Calculated properties

compound, symmetry, theory, magnetic moment [μ_B/atom]
GeTe2, P-3m1, r2SCAN+rVV10, 0.00
Na6Ca3U2O12 (sodium calcium uranium oxide), C2, r²SCAN, 0.00
AgAs2In3Te2, P-4m2, r2SCAN+rVV10, 0.00
Ti2Si2O7, C2/m, r2SCANh, 0.00